crystal; symmetry; system; method; remark; result; experimental value
V6GaSi; Pm-3; -; DFT (PBE); -; largest spin moment on one atom 0.171 μB; -
ordered Sn0.5Ge0.5Se; Pmc2_1, #26; -; HSE06@PBE; -; computed band gap 1.1 eV; -
Ga8Se5TeS2; -; sheet; DFT (PBEsol); -; "hole mass (harmonic mean over directions) 0.244 m_e; energy of mixing from Ga8Se5S3 and Ga8Se5Te3 as such sheets 3.878 meV/atom"; -
Bi1 Cl1 Te1; P6_3mc, #186; Sb substituting for Te, under +4.5% of biaxial strain in the (0001) plane (on the ordered crystal's own axes), 12.5% Sb; PBE+D4; doubtful: the moment doesn't fit the electron count, so bands are partly filled on this k-mesh; "net spin moment of the cell 0.889 μB; largest spin moment on one atom 0.186 μB"; -
nickel palladium antimonide (Ni2PdSb4); C2/m, #12; -; DFT (PBEsol); -; "mean distance from Ni to its 8 nearest neighbours 2.685 Å; mean distance from Pd to its 8 nearest neighbours 2.765 Å"; -
gallium aluminum arsenide (GaAl6As7); Cm, #8; neutral Ga on the Al site (site 2 of 6), 42-atom cell; HSE06@PBE; -; computed gap between filled and empty levels 1.899 eV; -
strontium gallium aluminum arsenide (SrGaAl2As); P3m1, #156; -; r2SCAN meta-GGA; -; density of states within about 0.4 eV of the Fermi level 0.208 states/eV per atom; -
(10-10)-oriented alpha-Sc surface; -; 14.4 Å film; DFT-LDA; -; density of states within about 0.2 eV of the Fermi level 2.034 states/eV per atom; -
Cd1 O6 Si2 Zn1; R3, #146; neutral Cd on the Zn site, 40-atom cell; DFT (PBEsol); -; "mean outward shift of the defect site's first shell of neighbours 0.093 Å; largest shift of a host atom 0.093 Å"; -
zinc-blende AlAs; F-43m; (110) surface, 6.1 Å film; DFT (PBEsol); -; electron affinity 5.2 eV; AlAs (F-43m): electron affinity = 3.5 eV (300 K)
Li4Rh2HgSi; R3m; In substituting for Si, 1 in 4; DFT (PBE); doubtful: it includes the strain energy of another functional's geometry; substitution energy 0.8 eV; -
Pt3Al7; Im-3m; Ge substituting for Al (4-fold site), 3.57% Ge; DFT (PBEsol); -; density of states within about 0.4 eV of the Fermi level 0.238 states/eV per atom; -
tin copper oxide (SnCuO2); P4mm, #99; atomically thin sheet, 1 layer; PBE+D3(BJ)+U; doubtful; cleavage energy 0.4 J/m2; -
HfZrAl; Ima2; neutral Zr vacancy, 24-atom cell, from the pure elements; DFT-LDA; -; formation energy 3.2 eV; -
chromium palladium cobalt oxide (CrPd3Co2O6); C2/m, #12; (010) surface, 12.8 Å film; SevenNet-0 (machine-learned potential); -; surface energy 0.7 J/m2; -
sodium scandium silver oxide (NaSc2AgO4); C2/m, #12; -; MACE-MPA-0+D3(BJ) (machine-learned potential); without LO-TO splitting; highest zone-center phonon 515 cm-1; -
(001)-oriented rock-salt CsI surface; -; 7.6 Å film; DFT (PBEsol); -; electron affinity 1.5 eV; CsI (Pm-3m): electron affinity = 0.1 eV
Bi1 Sb1 Se1 Te2; P2/m, #10; atomically thin sheet, 2 layers; optB88-vdW; -; hole mass (harmonic mean over directions) 0.306 m_e; -
(010)-oriented ordered W0.5Mo0.5 surface; Cmmm, #65; 9.0 Å film; DFT (PBE); -; "mean distance to the nearest neighbour 2.678 Å; distance between the film's outermost nuclei 6.614 Å; shortest distance between two atoms 2.657 Å"; -
ordered Si0.75Ge0.25C; -; atomically thin sheet; PET-MAD-S 1.6 (machine-learned potential); -; formation energy 0.4 eV/atom; -
ordered Rb0.5K0.5Br; P4/mmm, #123; -; r2SCAN meta-GGA; -; "elastic constant C44 6.05 GPa; Poisson's ratio (Hill average) 0.273; longitudinal speed of sound in a polycrystal 2.945 km/s; transverse speed of sound in a polycrystal 1.645 km/s; elastic Debye temperature 169.5 K"; -
platinum nickel silicide (PtNiSi2); Pmn2_1, #31; -; DFT (PBE); -; volume 14 Å³/atom; -
ordered Sc0.75Al0.25N; Pm-3m, #221; -; DFT-LDA; -; formation energy -2.0 eV/atom; -
S1 Se1 Ta1; P6_3mc, #186; neutral S-site vacancy, 24-atom cell, from the pure elements; SevenNet-0 (machine-learned potential); doubtful: it includes the strain energy of another functional's geometry; formation energy 2.6 eV; -
rutile VO2; P42/mnm; (001) surface, 5.6 Å film; PBE+U; -; electron affinity 5.0 eV; -
BAs; P63/mmc; sheet, 4 layers; HSE06 hybrid DFT; -; ionization potential 5.3 eV; -
C1 Si1; R3m, #160; neutral C-site vacancy, under -1% of biaxial strain in the (111) plane, 54-atom cell; DFT (PBE); -; "net spin moment of the cell 2 μB; largest spin moment on one atom 0.167 μB"; -
cobalt nickel silicide (Co3NiSi8); Pm-3m, #221; -; r2SCAN meta-GGA; doubtful; density of states within about 0.4 eV of the Fermi level 0.277 states/eV per atom; -
(11-20)-oriented C1 Ge1 Sn2 surface; R3m, #160; 5.8 Å film; DFT-LDA; -; "mean distance to the nearest neighbour 2.172 Å; distance between the film's outermost nuclei 4.983 Å; shortest distance between two atoms 1.425 Å"; -
SnSb; -; (100) film, about 15 Å thick, with Pb for the outermost Sn; DFT (PBEsol); -; "mean distance to the nearest neighbour 3.021 Å; height between the outermost atoms 11.98 Å; distance from a replaced site to the nearest atom of the rest of the film 3.087 Å"; -
LiFeP; P4/nmm; neutral P vacancy, 24-atom cell; DFT (PBEsol); -; "density of states within about 0.4 eV of the Fermi level 0.541 states/eV per atom; spin polarisation near the Fermi level -29.16 %; net spin moment of the cell 5.741 μB; largest spin moment on one atom 1.587 μB"; -
ZnF2; Pbcn; neutral F vacancy, 24-atom cell, F-rich; r²SCAN+rVV10; doubtful: it includes the strain energy of another functional's geometry; formation energy 5.9 eV; -